First-principles data

Ni<sub>3</sub>PtPd<sub>2</sub>Ge<sub>2</sub>Si [Pm]; DFT (PBEsol); Pt–neighbour distance averaged over the 11 closest atoms: 2.699 Å; Pd–neighbour distance averaged over the 11 closest atoms: 2.707 Å